Simulation summary

* Cl transfer from adsorbed SiCl2CH3 to the Ni/Si-terminated NiSi(010) surface (unit cell with b < a < c) to give SiClCH3* and Cl*: harmonic transition-state theory on optB88-vdW//rev-vdW-DF2 (remark: the same calculation in rev-vdW-DF2 missed its lab check on barriers) log10 of the forward rate constant in s⁻¹ at 200 °C 8.8, log10 of the forward rate constant in s⁻¹ at 300 °C 9.5, log10 of the forward rate constant in s⁻¹ at 400 °C 9.9, log10 of the reverse rate constant in s⁻¹ at 300 °C, per site at unit coverages 4.7
* AB thermal ALD cycle for Co on Co(0001) with A = Co(Me-amd)2 and B = Si2H6, doses: 10 Pa for 2 s then 100 Pa for 10 s, with 5 s purges, Me-amd: N,N'-dimethylacetamidinate: a mean-field microkinetic model on r2SCAN+rVV10//rev-vdW-DF2 (worse than guessing on published processes) (remark: this model missed its lab check; the model has no sink for the precursor's carbon, so any that stays limits growth; the precursor may be bound too weakly, as this method favours another spin; saturation is unsure, as dense layers rebuild the surface; no growth of Co, with solid CoSi favoured; that may be false, as this functional puts deposition too far uphill) net GPC (Co, 100 °C) 0.0054 atoms/nm²
* AlCl3* → AlCl2* + Cl* on Ir(111) already carrying 4.8 × 10¹⁴ AlCl/cm², 1.03 nm² cell: harmonic transition-state theory on RPBE//rev-vdW-DF2 (remark: an adsorbed state may be short-lived) log10 of the forward rate constant in s⁻¹ at 200 °C 8.7, log10 of the forward rate constant in s⁻¹ at 300 °C 9.4, log10 of the forward rate constant in s⁻¹ at 400 °C 9.9
* SiHCl3 on Co/Si-terminated CoSi(100) + 3.2 Me-amd/nm² precoverage, 1.56 nm² cell, Me-amd: N,N'-dimethylacetamidinate: RPBE//rev-vdW-DF2 (remark: the same calculation in rev-vdW-DF2 missed its lab check on clean surfaces; a pose with a barely broken bond is lower; an adsorbed state may be short-lived; it may split as it lands; the layer has a lower arrangement that the search missed; the clean surface's cell may differ in width; it binds differently on the clean surface) shift in adsorption energy vs. the clean surface (positive if weaker) 0.04 eV